## MnFe2Al (P4/mmm)
HSE06 results
average DOS within approximately ±0.2 eV of the Fermi level: 0.376 states/eV per atom
spin polarization near the Fermi level: -28.81 %
largest local spin magnetic moment μ_spin: 3.881 μB